First-principles data

## glassy InGaZnO4, O atom (bonded to 1 In, 1 Ga and 1 Zn; 2.27 Å from the defect) at interstitial H (charge +1; as a hydroxyl; nearest metals Zn at 2.2 Å, Ga at 2.3 Å, In at 2.4 Å, In at 2.6 Å and Zn at 2.7 Å)
LAK on r2SCAN geometries results
remark: such values missed their lab check; a learned potential made the glass
¹⁷O C_Q: 4.21 MHz